DFT results

Ac7BaSb5Te2Se (R3m, rhombohedral) by r²SCAN+rVV10 → calculated band gap 0.00 eV
PbO (P-43m) by DFT (r2SCAN) → net moment 0.00 μB/atom